We ran MACE-MPA-0 (machine-learned potential) on ScHg₂RbTe₄ [I222] (+2.25% shear strain between [010] and [100]) and found that its strain energy is 0.583 meV/atom and its shear stress is 0.194 GPa.

When alpha-strontium metasilicate [C2/c] (+2.4% uniaxial strain along [010]) is calculated with HSE06, the theoretical lowest direct band-gap energy E_dir is 6.430 eV.

When NbRuO4 [Cmmm] is calculated with PET-OMat-S (machine-learned potential), the volume per atom is 11.5 Å^3/atom.

We ran rev-vdW-DF2 on AuLi₃I₄ [Amm2] (on the lattice of Li3AgI4) and found that its directional harmonic mean hole mass ⟨1/m_h*⟩⁻¹ is 0.695 m₀.